{"formula": "TiS", "sg": "P-6m2", "case": "Sn substituting for Ti, 1 in 18", "xc": "HSE06", "density of states N(E) averaged over approximately EF ± 0.4 eV [states/eV per atom]": 0.181}
{"formula": "alpha-Sn", "sg": "Fd-3m", "case": "substitutional iron, 12.5% Fe", "xc": "PBEsol", "density of states N(E) averaged over approximately EF ± 0.4 eV [states/eV per atom]": 0.665, "spin polarization near the Fermi level [%]": -34.62, "net magnetic moment of the simulation cell (spin only) [Bohr magnetons]": 2.582, "largest on-site spin moment [Bohr magnetons]": 2.548}
{"formula": "Ti-Pt-Zn compound Ti2Pt3Zn", "sg": "C2/m", "xc": "SOGGA", "density of states N(E) averaged over approximately EF ± 0.4 eV [states/eV per atom]": 0.684, "spin polarization near the Fermi level [%]": 0.11, "largest on-site spin moment [Bohr magnetons]": 0.449}
{"formula": "Sc4SiTe3", "sg": "P2/c", "xc": "r2SCAN", "density of states N(E) averaged over approximately EF ± 0.4 eV [states/eV per atom]": 0.450}
{"formula": "Pt-Cu-Zn compound PtCu6Zn", "sg": "P-6m2", "case": "cadmium substitutional on copper (site 1 of 2), 1 in 18", "xc": "HSE06", "density of states N(E) averaged over approximately EF ± 0.4 eV [states/eV per atom]": 0.277}
{"formula": "Sc6P2As3Sb", "sg": "P-1", "case": "Te substituting for As (site 1 of 2), 1 in 9", "xc": "vdW-DF2", "density of states N(E) averaged over approximately EF ± 0.4 eV [states/eV per atom]": 0.179}
{"formula": "TiPdGe", "sg": "P-62m", "case": "Hf substituting for Ti, 11.1% Hf", "xc": "HSE06", "density of states N(E) averaged over approximately EF ± 0.4 eV [states/eV per atom]": 0.331}
{"formula": "nickel palladium boride (NiPd7B4)", "sg": "Cm", "xc": "PBEsol", "density of states N(E) averaged over approximately EF ± 0.4 eV [states/eV per atom]": 0.284}
{"formula": "Ta-Ru-Pd compound TaRuPd2", "sg": "P4/mmm", "xc": "optB88-vdW", "density of states N(E) averaged over approximately EF ± 0.4 eV [states/eV per atom]": 0.676}
{"formula": "body-centered cubic V", "case": "substitutional lithium, 1 in 32", "xc": "r2SCAN", "density of states N(E) averaged over approximately EF ± 0.4 eV [states/eV per atom]": 1.520}
{"formula": "lanthanum nickel silver silicide (La2Ni4AgSi3)", "sg": "P-4m2", "case": "neutral antisite nickel on the lanthanum sublattice, 30-atom cell", "xc": "HISS", "density of states N(E) averaged over approximately EF ± 0.4 eV [states/eV per atom]": 0.393}
{"formula": "C11b Cr2Al", "xc": "vdW-DF3-opt2", "density of states N(E) averaged over approximately EF ± 0.4 eV [states/eV per atom]": 0.785}